{"compound": "Br6Rb2SnTl2", "space_group": "C2/m", "method": "r²SCAN+rVV10", "principal EFG component Vzz at the Sn site [×10²¹ V/m²]": 0.40, "ηQ(Sn)": 0.07}